DFT results

* CuAl2S3I (space group Cm), +1.5% uniaxial strain along [100]: PBEsol cell volume per atom 21.9 Å³/atom